{"compound": "monoclinic BaSb₂Se₄", "space_group": "P2₁/c", "system": "Co-on-Sb substitution, 4e site (0.4, 0.03, 0.59)", "method": "r2SCAN+rVV10 with HSE06 band edges", "PL band width W(300 K) for electron capture by the 0 state [eV]": 0.43}
{"compound": "orthorhombic LaNiIn₄ (100) surface", "space_group": "Cmcm", "system": "LaNiIn₄-terminated, with LaNiIn₄ beneath", "method": "r²SCAN", "workfunction [eV]": 3.95}
{"compound": "CaGeSiO5", "space_group": "C2/c", "system": "(110) surface, ending in O over Ca", "method": "r²SCAN", "surface energy γ [J m-2]": 1.17}
{"compound": "orthorhombic Bi₃B₅O₁₂", "space_group": "Pnma", "system": "Pb-on-Bi substitution, direct coordinates 0.04 0.25 0.19, Wyckoff symbol 4c", "method": "r2SCAN+rVV10 with HSE06 band edges", "remark": "further charges may be stable", "number of unpaired electrons (q = 0)": 1, "number of unpaired electrons (q = -1)": 0.00}
{"compound": "wurtzite GaN", "space_group": "P63mc", "system": "Mo on Ga's site", "method": "DD-RSH-CAM", "remark": "further charges may be stable", "triple donor level (+3/+2) above Ev [eV]": 1.24, "triple donor level (+3/+2) below Ec [eV]": 2.39, "double donor level (+2/+1) above Ev [eV]": 1.57, "double donor level (+2/+1) below Ec [eV]": 2.06}
{"compound": "triclinic Fe₂Co₁₃ (023̄) surface", "space_group": "P1̄", "system": "Fe₂Co₁₃-terminated, with Fe₂Co₁₃ beneath", "method": "r²SCAN", "workfunction [eV]": 5.07}
{"compound": "ZnTe", "space_group": "F-43m", "system": "N on Te's site next to N on Te's site", "method": "HSE", "remark": "the host may rearrange around N_Te–N_Te(+2); shallow levels aren't counted", "max. stable charge state [e]": 2}
{"compound": "monoclinic ordered Cd₀.₅Zn₀.₅Te", "space_group": "Cm", "system": "Dy-on-Cd substitution, Wyckoff position 2a at (0, 0, 0), chemical potentials most favourable to the defect", "method": "r2SCAN+rVV10 with HSE06 band edges", "remark": "further charges may be stable", "formation energy in the +1 charge state with the Fermi level at the valence band maximum [eV]": 0.22, "formation energy in the -1 charge state with the Fermi level at the valence band maximum [eV]": 3.83, "formation energy in the -2 charge state with the Fermi level at the valence band maximum [eV]": 6.17}
{"compound": "cubic yttrium sesquioxide", "system": "Ge-H pair (Ge_Y–Hᵢ)", "method": "HSE", "remark": "some electrons of Ge_Y–H_i(-4) may be the host's own", "transition level (-2/-4) above Ev [eV]": 5.50, "transition level (-2/-4) below Ec [eV]": 0.16}
{"compound": "diamond-cubic elemental silicon", "system": "He diffusing interstitially, q = 0", "method": "RPA+ on HSE06's orbitals", "migration barrier in all three dimensions [eV]": 0.76}
{"compound": "hexagonal CuH (cuprous hydride)", "space_group": "P6₃mc", "system": "(112̄0) surface, CuH-terminated, with CuH beneath", "method": "r²SCAN", "surface energy γ [J m-2]": 0.52}
{"compound": "tetragonal ordered Ba₀.₂₅Sr₀.₇₅TiO₃ (100) surface", "space_group": "I4mm", "system": "BaSr₃O₄-terminated, with Ti₄O₈ beneath, from the bulk band edges", "method": "r²SCAN", "E_vac − E_VBM [eV]": 3.53}